Calculated properties

We ran r²SCAN+rVV10 on the reaction P=O + H2 → P(H)-OH of one molecule with one P=O bond in Si32P4O74 supercell representing PSG with Si/P = 8 (at one 1.45 Å bond picked as typical, with the attacked P bonded to O at 1.45, O at 1.57, O at 1.57 and O at 1.58 Å, and the double bond's O to 1 P, in the product) (remark: the glass is a bond-switching model) and found that its partial charge of the attacked phosphorus from Bader analysis is 3.58 e, its Bader charge on the O atom of the double bond is -1.38 e, its net atomic charge of the molecule's attacking H from Bader analysis is -0.54 e and its Bader charge on the transferred H atom is 0.65 e.
We ran r²SCAN+rVV10 on the reaction P-O + H2S → P-SH + H-O of one molecule with one P-O bond in BPSG oxide with atomic ratios B/Si = 3/14 and P/Si = 2/14 (simulation cell Si28B6P4O75) (at one 1.57 Å bond picked as typical, with the attacked P bonded to 4 O, and the leaving O to 1 P and 1 Si at an angle of 123° to the bond, at the transition state) (remark: the glass is a bond-switching model) and found that its partial charge of the attacked phosphorus from Bader analysis is 3.32 e, its AIM charge on the departing oxygen atom is -1.46 e, its atoms-in-molecules (AIM) net charge of the molecule's sulfur is -0.14 e and its Bader charge on the transferred H atom is 0.40 e.